Computed values

short-circuited Mo(110)/ZrO₂(001)/Mo(110) capacitor with a polar Pca2_1 film, 8 cation planes thick, bcc Mo strained to fit the film, abrupt single-domain model, polarization counted from cubic fluorite, with 1/2 O removed for each outermost cation at its top interface, polarized away from the top interface, planes counted from the interface that the polarization points away from by r2SCAN+rVV10 (remark: not checked against measurements) → mean cation Bader charge in cation plane 1 2.31 e, mean cation Bader charge in cation plane 2 2.68 e, mean cation Bader charge in cation plane 3 2.68 e, mean cation Bader charge in cation plane 4 2.68 e, mean cation Bader charge in cation plane 5 2.68 e, mean cation Bader charge in cation plane 6 2.68 e
parallel-plate capacitor of wurtzite-type Al₀.₆₇Sc₀.₃₃N(0001) with both W(110) plates grounded, 8 cation planes thick, ordered alloy with zigzag chains of the rarer cation, bcc W strained to fit the film, abrupt single-domain model, polarized from bottom to top, with one N moved from the film's outermost layer into the electrode at the bottom interface, one per 83 Å², neutral cell, planes counted from the interface that the polarization points away from by r2SCAN+rVV10 (remark: not checked against measurements) → mean cation Bader charge in cation plane 1 2.11 e, mean cation Bader charge in cation plane 2 2.23 e, mean cation Bader charge in cation plane 3 2.23 e, mean cation Bader charge in cation plane 4 2.22 e, mean cation Bader charge in cation plane 5 2.22 e, mean cation Bader charge in cation plane 6 2.22 e
short-circuited Rh(110)/ZrO₂(100)/Rh(110) capacitor with a tetragonal (P42/nmc) film, 8 cation planes thick, clamped to the polar phase's lattice, pseudocubic indices, fourfold axis in the plane along the polar phase's long axis, fcc Rh strained to fit the film, abrupt single-domain model, planes counted from an interface, mean of both sides by r2SCAN+rVV10 (remark: not checked against measurements) → mean cation Bader charge in cation plane 1 2.53 e, mean cation Bader charge in cation plane 2 2.68 e, mean cation Bader charge in cation plane 3 2.68 e, mean cation Bader charge in cation plane 4 2.68 e